{"formula": "Bi2 Fe1 Ga1 O6", "sg": "R3", "xc": "r²SCAN", "cell volume per atom [Å3/atom]": 12.4}
{"formula": "KCr(PO4)F", "sg": "Pna21", "xc": "r2SCAN+U", "shear modulus [GPa]": 57, "tensile modulus [GPa]": 141}
{"formula": "Na1 O4 Ti1 Y1", "sg": "Pbcm", "xc": "r²SCAN", "cell volume per atom [Å3/atom]": 12.4}
{"formula": "Ge1 Ni4 V1", "sg": "C2/m", "xc": "r²SCAN", "remark": "the magnetic order is undecided", "highest magnetic moment on any atom [Bohr magnetons]": 0.29, "μ0M [T]": 0.00, "abs((N_↑ − N_↓)/(N_↑ + N_↓)) at EF [%]": 0.00, "energy advantage of parallel spin alignment over the best alternative arrangement [meV per magnetic atom]": -4}
{"formula": "LiSc2O", "sg": "R-3m", "xc": "r²SCAN", "bulk modulus B0 [GPa]": 54}
{"formula": "Ba9Y2Si6O24", "sg": "R-3", "xc": "r2SCAN+rVV10", "cell volume per atom [Å3/atom]": 15.5}
{"formula": "In4 La3 Mg7", "sg": "C2/m", "xc": "r2SCAN+rVV10", "shear modulus [GPa]": 31, "tensile modulus [GPa]": 76}
{"formula": "Mg6 O8 Ti1", "sg": "Fm-3m", "xc": "r2SCANh", "ΔHf [eV per atom]": -3.05}
{"formula": "VSe5", "sg": "P-1", "xc": "r2SCAN+rVV10", "ΔHf [eV per atom]": -0.31}
{"formula": "Al4 Fe5 Mn1", "sg": "Pmmm", "xc": "r²SCAN", "cell volume per atom [Å3/atom]": 12.8}
{"formula": "defect chalcopyrite HgAl2Te4", "xc": "r2SCAN+rVV10", "ΔHf [eV per atom]": -0.46}
{"formula": "C2 Sc2 Ta1", "sg": "C2/c", "xc": "r²SCAN", "calculated density [g/cm^3]": 6.73, "energy relative to competing phases [meV per atom]": -14, "cohesive energy [eV per atom]": 6.95, "DOS at EF [per eV per atom]": 0.32}